Ba2V5O9 [P4/mmm], S substituting for O (site 4 of 4), 1 in 18 by HSE06 (remark: doubtful: this method may have relaxed the cell to another structure than the given one) → electronic density of states near the Fermi level (within about 0.4 eV) 0.139 states/eV per atom
Pb₃Sn₂S₄Se [I4mm, #107], (100) surface plane, 8.3 Å film by PBEsol → conduction band minimum below the vacuum level 3.54 eV
LuAu₃ [Pmmn, #59], (100) surface plane, 4.9 Å film by WC → electronic density of states near the Fermi level (within about 0.2 eV) 0.347 states/eV per atom
NbSi3C4 [Pm], neutral F interstitial, 32-atom cell, from the pure elements by HSE06 (remark: doubtful: it includes the strain energy of another functional's geometry) → defect formation enthalpy ΔH_f -0.24 eV